Computed values

PBEsol gives CaCN2 (R-3m, rhombohedral) a me* of 0.61 m₀.